Formula & Symmetry & System & Functional & Remark & Result \\
\hline
monoclinic gallium oxide & - & point defect Cu$_\text{Ga}$, charge 0, spin 1, on the Ga site with 6 O at a mean 2.00 Å, about Cs symmetry, nucleus: Ga with 6 O at 1.94 to 2.08 Å, 3.04 Å from the atom with the most spin, mean of 2 alike & r2SCAN on HSE06 geometries & - & quadrupole coupling eQVzz/h of ⁶⁹Ga 10.5 MHz; net spin on the atom (in its Voronoi cell) -0.001 electrons \\
OH-terminated amorphous SiO$_{2}$ (4.1 OH nm⁻²) & - & reaction O-H* + GeCl4 → O-GeCl3* + HCl, 1.45 nm² surface unit cell & HSE06-D3(BJ)//r2SCAN+rVV10 & not checked against measurements; one patch of a glass that a learned potential made; the slab has a lower form & reaction energy (from the separated reactants to the adsorbed products) -0.25 eV; reaction energy (from the separated reactants to the separated products) 0.11 eV; desorption energy of the gaseous product 0.36 eV \\
bare W(110) & - & reaction Hf(MeCp)2Me2 → C14H19Hf* + H* (by C-H scission; Hf(MeCp)2Me2 = dimethylbis(methylcyclopentadienyl)hafnium) at a full inhibitor layer of aniline (bound by aniline → C6H6N* + ½ H2; 2.0 per nm²), less one molecule per cell,, 1.48 nm² cell & optB88-vdW//r2SCAN+rVV10 & not checked against measurements; an unconfirmed saddle & transition-state energy (relative to the separated reactants) -0.43 eV; activation barrier (from the adsorbed state) 0.27 eV; shift of the transition-state energy by the inhibitor (inhibited less uninhibited surface, each at its best site) 1.23 eV \\
RhCp(CO) adsorbed on Rh(211) & - & - & rev-vdW-DF2 & some starts fell apart, so it may be short-lived & shortest bond from adsorbate Rh to surface Rh 2.56 Å; shortest bond from adsorbate C to surface Rh 2.01 Å; longest Rh-C bond length within the adsorbate 2.13 Å; longest C-C bond length within the adsorbate 1.48 Å; C-O bond length within the adsorbate 1.18 Å \\
gas-phase electron-impact dissociative ionization (CH$_{2}$SiH$_{3}$)$_{2}$ + e⁻ → SiH$_{3}$⁺ + SiH$_{3}$CH$_{2}$CH$_{2}$ + 2e⁻ & - & parent molecule: 1,4-disilabutane & ωB97M-V//ωB97X-D3(BJ) & not checked against measurements & thermochemical threshold energy at 0 K 11.52 eV \\
*NH$_{3}$ + *I → *NH$_{2}$ + *HI on the mixed Ni/Si-terminated NiSi(111) surface & - & - & RPBE//rev-vdW-DF2 & - & activation barrier from the separately adsorbed reactants 1.45 eV \\
4H-silicon carbide & P6$_{3}$mc, No. 186 & B$_\text{C}$-B$_\text{C}$ complex, 4H polytype, charge +1, spin 1/2, on the quasi-cubic site of C and the quasi-cubic site of C, about C1 symmetry, nucleus: Si with 3 C at 1.88 to 1.89 Å and 1 B at 1.97 Å, 1.97 Å from the atom with the most spin & HSE & probably depends on the cell's size; the isotropic part lacks core polarization & principal ²⁹Si hyperfine value (smallest in size) 1.37 MHz; principal ²⁹Si hyperfine value (middle in size) 21.5 MHz; principal ²⁹Si hyperfine value (largest in size) 22.3 MHz \\
W in place of Hf at the 180° domain wall on (010) in polar orthorhombic (Pca21) HfO2 & - & with the tetragonal pattern kept and the polar layers in register, charge +2, defect at (0, 0, 0) of the non-polar parent's cell, one defect per 53 Å² of wall, wall moving with oxygen staying in its cation tetrahedron & r2SCAN on r2SCAN+rVV10 geometries & not checked against measurements & barrier for the same area of wall without the defect 0.282 eV \\
amorphous In-Ga-Zn oxide (In:Ga:Zn = 1:1:2) & - & O atom (neighbours Zn at 1.99 Å (which has 4 O), In at 2.09 Å (6 O), In at 2.10 Å (6 O), Zn at 2.11 Å (3 O); 2.53 Å from the defect) at interstitial H (charge -1; as H on metal; nearest metals Zn at 1.6 Å, Zn at 1.9 Å, Zn at 2.6 Å, Ga at 2.8 Å and Zn at 3.2 Å) & HSE06 ΔSCF on r2SCAN geometries & not checked against measurements; a learned potential made the glass; usually not the lowest form at this charge; without the cell's charged background, about 0.2 eV higher per unit of positive charge & core-level O 1s binding-energy shift (relative to its element's mean in the defect-free film) -0.23 eV \\
bare TiN(100) & - & surface Ti atom (bonded to 5 N, and to Cl of the adsorbate; 0.1 Å above the adsorbate-free surface's top heavy atom) beside reacted HCl (split into Cl (on Ti) and H (on Ti)), coverage 0.86 per nm² & RPBE ΔSCF on r2SCAN+rVV10 geometries & its lab check passed, but had no case like this; its calibration, in a metal, may not carry over; other products may be lower & core-level Ti 2p3/2 binding energy (from the Fermi level, calibrated to one measured line) 455.25 eV \\
NbRh$_{3}$ & P6$_{3}$/mmc, No. 194 & r2SCAN lattice parameters and atomic positions & r2SCAN with spin–orbit coupling & - & product ρλ of resistivity and mean free path (constant mean free path, along a) 9.93 ×10⁻¹⁶ Ω m²; product ρλ of resistivity and mean free path (constant mean free path, along c) 8.38 ×10⁻¹⁶ Ω m²; product ρλ of resistivity and mean free path (constant mean free path, from the conductivity's mean over directions) 9.36 ×10⁻¹⁶ Ω m² \\
amorphous In-Zn oxide (In:Zn = 1:3) & - & O atom (bonded to 3 In; to 4 In without the defect; 2.78 Å from the defect) at an O vacancy holding one H (charge +1; as H on metal; the missing O was bonded to 2 In and 2 Zn; nearest metals Zn at 1.8 Å, Zn at 2.3 Å, In at 2.5 Å, In at 2.6 Å and Zn at 2.8 Å) & HSE06 on r2SCAN geometries & such values missed their lab check; a learned potential made the glass & quadrupole coupling C_Q of ¹⁷O 4.50 MHz \\
amorphous Si$_{3}$N$_{4}$ with 4.3×10¹⁴ cm⁻² NH$_{2}$ and 4.3×10¹⁴ cm⁻² NH & - & reaction N-H* + MoCl5 → N-MoCl4* + HCl at a full inhibitor layer of dichlorodimethylsilane (bound by SiMe2Cl2 + H* → SiC2H6Cl* + HCl; 2.6 per nm²), surface cell area 1.16 nm², p = 10 Pa & transition-state theory on optB88-vdW//r2SCAN+rVV10 & not checked against measurements; from a constrained structure, not a true saddle; its edge-sharing tetrahedra may be unusually reactive; its electronic state is in doubt; one patch of a glass that a learned potential made; the slab has a lower form; with estimated vibrations & Arrhenius activation energy of the reaction from the adsorbed state (400 °C) 1.01 eV; log10 of the rate constant of the reaction from the adsorbed state in s⁻¹ (400 °C) 3.1 \\
bare (0001)-oriented ruthenium surface & - & surface Ru atom (bonded to H and 9 Ru, and to Si of the adsorbate; 0.1 Å above the adsorbate-free surface's top heavy atom) beside reacted SiHMe3 (split into C3H9Si (on Ru) and H (on Ru)), surface coverage 0.99 nm⁻² & RPBE ΔSCF on r2SCAN+rVV10 geometries & its lab check passed, but had no case like this; other products may be lower & core-level Ru 3d5/2 binding energy (from the Fermi level, calibrated to one measured line) 279.62 eV; core-level Ru 3d5/2 binding-energy shift (relative to the substrate's own line) -0.38 eV \\
oxygen vacancy near the a-Al$_{2}$O$_{3}$/a-SiO$_{2}$ interface & - & within a-Al$_{2}$O$_{3}$, 5.2 Å beyond interface 1, first shell of 4 Al & r²SCAN & one site in one model; a nearby site is lower; a lower state of another sort isn't counted; includes a wider rearrangement of the stack; not converged with the cell's size; a lower structure may be missing; the same calculation in HSE06 missed its lab check & effective correlation energy U (charge +1) -0.64 eV \\
rearranged OH-terminated amorphous Al$_{2}$O$_{3}$ after adsorption of 1.8 HCl/nm² & - & surface unit cell of 1.11 nm² & r2SCAN+rVV10 & a rebuilt layer, which a real surface needn't reach; one patch of a glass that a learned potential made & mean Bader charge (added H bonded to 1 O) 0.61 e; mean H-O bond length (added H bonded to 1 O) 0.967 Å \\
gaseous BMe3(OH2)⁺ & - & doublet, cation of: aquatrimethylboron & ωB97X-D3(BJ) & - & highest Hirshfeld spin population on one methyl ligand 0.67; Hirshfeld spin population on the aqua ligand 0.03 \\
a-InGaZnO$_{4}$ & - & H atom (neighbours Zn at 1.75 Å (which has 3 O), In at 2.10 Å (5 O); nearest O at 2.62 and 2.79 Å) at interstitial H (charge -1; as H on metal; nearest metals Zn at 1.7 Å, In at 2.1 Å, Zn at 2.9 Å, Ga at 3.0 Å and In at 3.2 Å) & r²SCAN & such values missed their lab check, which had only other elements; a learned potential made the glass; usually not the lowest form at this charge; includes a lasting rearrangement of the glass; the sign means little, as η is near 1 & quadrupole coupling C_Q of ²H 0.028 MHz; field-gradient asymmetry η 0.91 \\
antipolar Pbca Hf$_{0.5}$Zr$_{0.5}$O$_{2}$ (011) slab in vacuum (8 cation layers) & - & indices in the a, b, c = 10.0, 5.2, 5.1 Å setting, Hf/Zr alternating plane by plane, adsorbate-free & r2SCAN+rVV10 & not checked against measurements & surface energy (mean of both faces) 2.06 J/m²; energy relative to the bulk monoclinic (P21/c) phase 609.5 meV per cation; energy of the crystal that it was cut from relative to the bulk monoclinic (P21/c) phase 21.6 meV per cation; magnitude of the difference between its faces' vacuum levels 0.05 eV \\
bulk HfO2 & P21/c & etch reaction HfO2(s) + 4 CH3SH(g) → Hf(SCH3)4(g) + 2 H2O(g) & r2SCAN+rVV10 & - & overall reaction energy per atom removed 3.64 eV \\
As–Hf pair (neutral atoms, isolated) & - & lowest potential curve found, separated-atom asymptote set to zero & scalar-relativistic ωB97M-V & not checked against measurements; lacks spin-orbit coupling, which matters here & interaction energy (1 Å apart) 184.3 eV; interaction energy (1.1 Å apart) 117.0 eV; interaction energy (1.2 Å apart) 75.00 eV; interaction energy (1.3 Å apart) 48.36 eV; interaction energy (1.4 Å apart) 31.24 eV; interaction energy (1.5 Å apart) 19.43 eV \\
amorphous SiOCN with 11% H (modelled as Si40O40N18C10H14) & - & reaction Si-O + HF → Si-F + H-O of one molecule with one Si-O bond, at one 1.63 Å bond picked for a low transition state, with the attacked Si bonded to 4 O, and the leaving O to 2 Si at an angle of 144° to the bond, at the transition state & r2SCAN+rVV10 & the glass is a bond-switching model & Bader charge of the attacked Si 3.26 e; Bader charge of the leaving O -1.56 e; Bader charge of the molecule's F -0.80 e; Bader charge of the transferred H 0.68 e \\
M-phase (P21/c) ZrO$_{2}$ (111) film with 10 layers of metal ions and vacuum on both sides & - & clean surface & r2SCAN+rVV10 & not checked against measurements; the k-mesh can miss a band edge & ionisation energy (mean of both faces) 7.12 eV; electron affinity (mean of both faces) 3.05 eV; computed band gap (counting any surface states) 4.07 eV \\
reaction TiCpCl3* + Al* → TiCpCl2* + AlCl* on Al-terminated γ-TiAl(110) & - & - & rev-vdW-DF2 & - & Ti-Cl distance in the transition state (breaking bond) 2.45 Å; Cl-Al distance in the transition state (forming bond) 2.62 Å; magnitude of the transition state's imaginary frequency (rigid slab) 42 cm-1; net Bader charge on the adsorbate in the transition state -0.96 e; zero-point correction to the forward barrier -0.01 eV \\
CaAuIn2 & Cmcm & r2SCAN structure, axes a < c < b & LAK & - & ballistic conductance per area (across the (001) plane) 0.347 ×10¹⁵ S/m²; ballistic conductance per area (across the (100) plane) 0.407 ×10¹⁵ S/m²; ballistic conductance per area (across the (010) plane) 0.309 ×10¹⁵ S/m²; ballistic conductance per area (across the (110) plane) 0.396 ×10¹⁵ S/m²; ballistic conductance per area (across the (101) plane) 0.398 ×10¹⁵ S/m²; ballistic conductance per area (across the (011) plane) 0.348 ×10¹⁵ S/m² \\
OH-terminated amorphous Ta$_{2}$O$_{5}$ (4.7 OH nm⁻²) & - & HfCl4 adsorbed on a full inhibitor layer of (dimethylamino)trimethylsilane (bound by SiMe3(NMe2) + H* → SiC3H9* + C2H7N; 3.9 per nm²), surface cell area 1.27 nm², p = 10 Pa & transition-state theory on r2SCAN+rVV10 & not checked against measurements; one patch of a glass that a learned potential made; the slab has a lower form; with estimated vibrations & log10 of the equilibrium fractional coverage by the intact molecule, ignoring reactions (250 °C) -9.5 \\
threefold-coordinated N with a dangling bond (bonded to three Ga) near SiO2/Al0.25Ga0.75N interfaces on polar Al0.25Ga0.75N faces & - & 0.9 Å into the Al0.25Ga0.75N from interface 2, the N face, (000-1), of Al0.25Ga0.75N against SiO2, total charge 0, reaction: N• + H2 → N-H + H & HISS & one path at one site in one model; a route with other bond changes is lower; a higher saddle may be missing; not checked against measurements & energy of the transition state relative to the neutral dangling bond alone and H2 in the gas 1.05 eV \\
2H-WSe2 & P63/mmc & N on Se's site, with the pure elements as reservoirs & r2SCAN+rVV10 with HSE06 band edges & not checked against measurements & formation energy with Fermi level in mid gap 0.92 eV; most stable charge with Fermi level in mid gap -1 e \\
diamond (carbon) & - & substitutional vanadium impurity, 1×10²⁰ cm⁻³ defects in the +1 charge state, V displaced from the lattice site on relaxation, without phonon–carrier scattering & PBEsol (partly with r2SCAN force constants) + T-matrix and Boltzmann transport & the same calculation in r2SCAN missed its lab check on dopants that give free carriers; from a small supercell, whose images affect the defect strongly & lattice thermal conductivity at 300 K (free paths limited by boundaries to 20 nm) 60.2 W/(m K); lattice thermal conductivity at 300 K (free paths limited by boundaries to 100 nm) 148 W/(m K); lattice thermal conductivity at 300 K (free paths limited by boundaries to 1000 nm) 274 W/(m K) \\
gaseous BFI⁺ & - & singlet, cation of: fluoroiodoboron & ωB97X-D3(BJ) & - & harmonic wavenumber (mode 1 of 4 in ascending order) 346 cm-1; harmonic wavenumber (mode 2 of 4 in ascending order) 354 cm-1; harmonic wavenumber (mode 3 of 4 in ascending order) 497 cm-1; harmonic wavenumber (mode 4 of 4 in ascending order) 1710 cm-1 \\
In-Ga-Zn oxide (amorphous, 4:1:1 metal atomic ratio) & - & O atom (bonded to 2 In and 1 Zn; 3.97 Å from the defect) at interstitial H (charge -1; as H on metal; nearest metals In at 1.8 Å, Zn at 2.1 Å, In at 2.6 Å, Zn at 2.8 Å and In at 3.0 Å) & LAK on r2SCAN geometries & such values missed their lab check; a learned potential made the glass; usually not the lowest form at this charge & quadrupole coupling C_Q of ¹⁷O 5.00 MHz \\
O vacancy in the near-interface region of SiO$_{2}$ on polar-face 4H-SiC & - & a-SiO$_{2}$/4H-SiC(000$\bar{1}$) C-face, interface 2, 2.5 Å into the a-SiO$_{2}$, site bonded to 2 Si & HSE & one site in one model & net spin moment (charge state +1) 1 μB; shortest distance across the vacancy, Si-Si (charge state +1) 3.45 Å; largest Hirshfeld spin of one atom, on Si (charge state +1) 0.43 μB \\